First-principles data

Crystal	Space group	Method	Eu²⁺ 5d electron binding energy relative to the conduction band edge [eV]
CaBeSiO4	P1	r2SCAN+U, at the excited state's structure	0.77